Calculated properties

| Compound | Symmetry | Functional | Theoretical band gap [eV] | measured |
|---|---|---|---|---|
| Kr | Fm-3m | DD-r²SCANH | 12.18 | Kr (solid): band gap 11.6 eV (ionization to conduction band bottom) |